Computed values

Task: estimate the r2SCAN result for rhombohedral In5PSb4 (R3m).
Answer: lowest optical phonon at the zone centre (negative if imaginary) 26.91 cm⁻¹, mean lattice thermal conductivity at 300 K 9.872 W/(m K), lattice thermal conductivity across the c axis at 300 K 10.56 W/(m K) and mean lattice thermal conductivity at 300 K with a single isotope of each element 9.920 W/(m K)

Task: estimate the r2SCAN result for tetragonal InAu5F8 (I-4m2).
Answer: lowest optical phonon at the zone centre (negative if imaginary) -56.27 cm⁻¹

Task: estimate the PBEsol result for Sc2Ni2Zn (Immm).
Answer: lowest optical phonon at the zone centre (negative if imaginary) 120.7 cm⁻¹, electron-phonon coupling constant λ 0.291 and electrons' mean free path at 300 K 6.410 nm

Q: What does r2SCAN give for tetragonal In3AuBa (I4mm) ((110) in-plane biaxial strain of +2%)?
A: The lowest optical phonon at the zone centre (negative if imaginary) is 44.52 cm⁻¹.